Computed values

[r2SCAN meta-GGA] CoHfAs (112) in Pnma, No. 62, ISPIN = 1: work function = 4.20 eV
[r²SCAN+U+rVV10] copper tetraborate in Cmcm, No. 63: net moment = 0.00 μB per atom
[r²SCAN+rVV10] ZrCs4Te4 in P42/nmc, No. 137: shear modulus = 4 GPa, Young's modulus = 10 GPa
[HSE06 hybrid DFT] YCuOSe in P4/nmm: theoretical least direct gap = 2.43 eV, theoretical band gap with spin-orbit coupling = 2.35 eV [expt.: optical gap = 2.58 eV (polycrystal, bulk sample), optical gap = 2.58 eV (tetragonal, powder, direct, diffuse reflection)]
[r²SCAN+U with 1.8 eV on Mn] Mn2Ag3LiO6 (13-1) in C2/m, No. 12, on: cation, u: Mn 1.8: adsorption energy of H2O on a metal or metalloid ion = -0.85 eV, adsorption energy of NH3 on a metal or metalloid ion = -1.07 eV, adsorption energy of H2O on a metal or metalloid ion less that of NH3 = 0.22 eV
[G0W0 with spin-orbit coupling] KSbTe2 in R-3m, No. 166: theoretical band gap = 1.18 eV
[r²SCAN+U] MnCeNa2O4 in P2/m, No. 10: shear modulus = 46 GPa, Young's modulus = 118 GPa
[r2SCAN meta-GGA] Sc5N4 (0001) in R-3m, No. 166: work function = 4.75 eV
[G0W0 from r²SCAN, before the exciton] InBiO4 in P2/c, No. 13: theoretical band gap by G0W0, before the exciton = 1.02 eV
[r2SCAN meta-GGA] YMgPd in P-62m, (21-30) surface: surface energy = 1.14 J/m²
[r2SCAN meta-GGA] Ni2LaCa in Amm2, No. 38: volume = 22.3 Å³ per atom
[r2SCAN meta-GGA] BiCu4P10 in R3m, No. 160: shear modulus = 52 GPa, Young's modulus = 131 GPa